[r2SCANh] tetragonal CdSnZn2Te4 [I-4], -1.5% uniaxial strain parallel to [001]: theoretical smallest direct gap = 1.966 eV, E_strain = 0.394 meV atom⁻¹, uniaxial stress (tension positive) = -0.243 GPa
[DFT-PBEsol] triclinic CdAl2Se3Te [P1]: cell volume per atom = 26.9 Å^3/atom
[hybrid DFT (HSE06)] orthorhombic SrZnInAl2 [Imm2] (remark: without LO-TO splitting): maximum zone-center phonon frequency (no LO-TO splitting) = 319 cm-1
[DFT (r2SCAN)] orthorhombic ordered SrSe0.25Te0.75 [Cmmm] (remark: doubtful): me* = 0.36 m_e
[revTPSS] tetragonal MgSO4 [I-4]: enthalpy of formation = -1.90 eV/atom; vs expt.: MgSO4 (orthorhombic): formation enthalpy -2.2195 eV/atom (298 K)
[DFT-PBEsol] orthorhombic Sc2ZrN2 [Immm]: cell volume per atom = 13.8 Å^3/atom
[hybrid DFT (HSE06)] CaPdZn6 [P4/mmm]: DOS within ~0.2 eV of EF = 0.374 states/eV per atom, Voigt–Reuss–Hill shear modulus = 6.86 GPa, VRH-averaged elastic modulus E = 19.81 GPa, elastic stiffness c11 = 63.99 GPa, elastic stiffness c12 = 54.71 GPa, elastic stiffness c13 = 58.10 GPa
[optB88-vdW] orthorhombic BaPtInSn2 [Imm2], (001) in-plane biaxial strain of +1.6%: DOS within ~0.2 eV of EF = 0.457 states/eV per atom, E_strain = 3.101 meV atom⁻¹, ⟨σ∥⟩ (tension positive) = 1.170 GPa
[DFT (r2SCAN)] triclinic Be2Zn3CdSe4Te2 [P1]: cell volume per atom = 23.5 Å^3/atom
[DFT (r2SCAN)] AgSn2Sb [R3m]: ρ = 7.218 g/cc, average nearest-neighbor distance = 2.922 Å, lattice parameter a = 4.294 Å, unit-cell edge length c = 20.19 Å, Ag-site bond length averaged over the 6 nearest neighbours = 2.885 Å
[r2SCAN+rVV10] tetragonal SrPtPb3 [I4mm], at a pressure of 5 GPa: DOS within ~0.2 eV of EF = 0.301 states/eV per atom
[PET-OMAD-S (machine-learned potential)] tetragonal ordered Mg0.6Zn0.4Te [I-4m2], +2.25% uniaxial strain parallel to [001]: E_strain = 1.389 meV atom⁻¹, uniaxial stress (tension positive) = 0.660 GPa